AgGa3V2O10 in R-3m, No. 166
functional: r2SCAN+rVV10
formation energy: -2.0 eV/atom

BaPdAl(1 0 0) surface in P213, No. 198
functional: r2SCAN meta-GGA
surface energy: 0.8 J/m2

Ti2Ta2AlC3(10-12) surface in P63mc, No. 186
functional: r2SCAN meta-GGA
surface energy: 2.5 J/m2

HfGeSe4(0 0 1) surface in P21/c, No. 14
functional: r2SCAN+rVV10
surface energy: 0.3 J/m2